- β-Si3N4 (space group P63/m), Se on N's site, on the N site with 3 Si neighbours at a mean 1.73 Å, net spin 0 μB at charge +1 and 1 μB at charge 0, in a metastable form at charge +1: HSE06 (remark: one charge is never the lowest (negative U); one vibration describes it poorly; such barriers missed their lab check, and real ones can be far lower) classical barrier to hole trapping by the defect in charge state 0, from configuration-coordinate curves 0.60 eV
- Nb (niobium) (space group Im-3m), isolated 0.94 nm thick (110) slab, conduction along [1-1-1] at 300 K, 4 atomic planes thick: RPBE on rescaled r2SCAN geometries (remark: not checked against measurements) ballistic conductance per unit width 16.1 G₀/nm, Sharvin conductance per unit area 1.32 ×10¹⁵ S/m², ratio of ballistic conductance per cross-sectional area to that of the bulk 0.718, electrical conductivity normalized to the bulk value for the same constant relaxation time 0.595
- the reaction CH2N* → CH2* + N* on Si-terminated MnP-type RhSi(011) (axes b < a < c): RPBE//rev-vdW-DF2 (remark: not checked against measurements) reaction energy with each species adsorbed separately 1.13 eV
- bare (0001)-oriented cobalt surface, ordered monolayer of the carboxylic acid C9H18O2 (R-COOH → RCOO* + ½ H2, R = octyl), molecular coverage 3.81 nm⁻², 1 per periodic cell: rev-vdW-DF2 (remark: not checked against measurements) average reaction energy per adsorbate (uncoated surface and gas as reference, negative = favourable) -1.64 eV, area-normalized reaction energy with respect to the uncoated substrate and the vapor (negative values favorable) -6.2 eV/nm², bare-substrate work function 5.22 eV
- sigma-9 (114)[1-10] symmetric tilt grain boundary in bcc Mo containing Ge, Mo-site substitution at the site of greatest compression, GB area per solute 0.84 nm²: r2SCAN (remark: this method missed its lab check) solute segregation energy, referenced to a substitutional site in bulk Mo (negative values favour segregation) -1.18 eV
- HfSiO4 (space group I41/amd), interstitial F: HSE06 nearest-neighbour F–Si distance, charge state +2 1.63 Å, nearest-neighbour F–Si distance, charge state +1 1.62 Å, nearest-neighbour F–Si distance, charge state -1 1.84 Å
- Al3Sc (space group Pm-3m), H trapped at a vacancy of Sc: r2SCAN (remark: not checked against measurements) common logarithm of the vacancy content per matrix atom that puts half of the H in H–vacancy complexes at 100 °C -3.1, common logarithm of the vacancy content per matrix atom that puts half of the H in H–vacancy complexes at 400 °C -2.0, common logarithm of the vacancy content per matrix atom that puts half of the H in H–vacancy complexes at 800 °C -1.5
- Si(100)-p(2×2) (clean, buckled dimers), C atom (in C2H6B; bonded to 3 H and B; one of 2 alike) of reacted BMe3 (split into C2H6B (on Si) and CH3 (on Si)), adsorbate coverage of 0.85 per nm²: r2SCAN ΔSCF on r2SCAN+rVV10 geometries (remark: its lab check passed, but had no case like this; other products may be lower) E_B(C 1s) (adsorbate-free surface E_vac = 0, calibrated to one experimental line) 289.24 eV